First-principles data

Q: What does r2SCAN+rVV10 give for BaIn2Se4 [I422]?
A: The Pugh's ductility index (B/G) is 1.69, the longitudinal speed of sound is 3.22 km s⁻¹, the S-wave velocity V_S is 1.85 km s⁻¹, the average sound velocity is 2.06 km s⁻¹, the Debye temperature θ_D is 195 K and the lower limit of lattice thermal conductivity is 0.39 W/m·K.

Q: What does DFT-r2SCAN give for C3Nb2V2 [C2/m]?
A: The C11 is 400 GPa, the C12 is 159 GPa, the C13 is 172 GPa, the C22 is 471 GPa, the C23 is 83.6 GPa and the C33 is 422 GPa.

Q: What does DFT-r2SCAN give for CaRuIr2Ga4 [R-3m]?
A: The bandgap calculated with spin–orbit coupling (SOC) is 0.00 eV.

Q: What does r2SCAN+rVV10 shifted to the HSE06 gap give for Cs2Ag2PdBr6 [C2/m]?
A: The refractive index at 589 nm for light polarized at 37° to a is 1.90, the refractive index (589 nm, 45° from c) is 2.24 and the index of refraction along b at a wavelength of 589 nm is 2.24.

Task: estimate the DFT-r2SCAN result for Ni2HfSi [P63/mmc].
Answer: imaginary part of the interband dielectric function at 0.5 eV 3.0, imaginary part of the interband dielectric function at 0.75 eV 12, imaginary part of the interband dielectric function at 1 eV 33, imaginary part of the interband dielectric function at 1.25 eV 31, imaginary part of the interband dielectric function at 1.5 eV 20 and imaginary part of the interband dielectric function at 2 eV 12

Q: What does DFT-r2SCAN give for Au2Al2SeS3 [C2]?
A: The computed smallest valence-to-conduction band separation at the same k-point is 2.64 eV and the bandgap calculated with spin–orbit coupling (SOC) is 2.10 eV.

Q: What does DFT-r2SCAN give for Y3Pt12Sb [P4/mmm]?
A: The mean Bader effective charge Q_B of Y is 1.81 e, the mean Bader effective charge Q_B of Pt is -0.54 e and the mean Bader effective charge Q_B of Sb is 1.06 e.

Q: What does DFT-r2SCAN give for B4CaIr6Y [Pmmm] (remark: metallic, and in good metals electrons carry most of the heat)?
A: The Pugh's ductility index (B/G) is 1.77, the longitudinal speed of sound is 5.65 km s⁻¹, the S-wave velocity V_S is 3.21 km s⁻¹, the average sound velocity is 3.57 km s⁻¹, the Debye temperature θ_D is 448 K and the lower limit of lattice thermal conductivity is 1.2 W/m·K.

Q: What does r2SCAN+rVV10 give for Ta4MoSe10 [Cm]?
A: The per-atom electron population of the occupied Ta(5d) states is 3.9, the per-atom electron population of the occupied Mo(4d) states is 5.2, the DOS-weighted average of E − E_F over occupied Mo 4d states is -2.50 eV, the per-atom electron population of the occupied Se(4p) states is 4.3 and the DOS-weighted average of E − E_F over occupied Se 4p states is -3.17 eV.

Task: estimate the r2SCAN+U result for Fe2O4Ti [P2_1].
Answer: computed smallest valence-to-conduction band separation at the same k-point 1.72 eV
Experiment gives Fe2O4Ti (Fd-3m) a band gap of 2.12 eV.

Q: What does r2SCAN+rVV10 give for K5S6V2 [C2/c]?
A: The electric field gradient (EFG) V_zz at vanadium nuclei is 6.04 ×10²¹ V/m², the V quadrupolar asymmetry parameter η_Q is 0.75, the magnitude of the V quadrupole coupling constant is 7.59 MHz and the highest ν_NQR(V) is 1.53 MHz.

Q: What does DFT-r2SCAN give for GeO8SrV2 [C2/c]?
A: The r2SCAN band gap without spin-orbit coupling is 3.54 eV.

Q: What does DFT-r2SCAN give for Ba2Au7Al12 [P-6]?
A: The mean Bader effective charge Q_B of Ba is 1.20 e, the mean Bader effective charge Q_B of Au is -3.00 e and the mean Bader effective charge Q_B of Al is 1.55 e.

Task: estimate the r2SCAN shifted to the HSE06 gap result for As2BaLi2 [I4/mmm].
Answer: n(0) 3.12, optical dielectric constant 9.75, real part of the complex refractive index at 589 nm 3.30, birefringence Δn at long wavelengths 0.541, 589 nm birefringence 0.476 and direct-transition absorption onset at α = 1 × 10⁴ cm⁻¹ 1.17 eV

Task: estimate the DFT-r2SCAN result for NdPdSb [P6_3/mmc].
Answer: mean Bader basin volume V_Bader of Nd 20.6 Å3, mean Bader basin volume V_Bader of Pd 23.3 Å3 and mean Bader basin volume V_Bader of Sb 29.3 Å3

Task: estimate the DFT-r2SCAN result for Cu3Pd2Y2 [C2/m].
Answer: ρλ product along the least favorable axis 24.2 ×10⁻¹⁶ Ω m²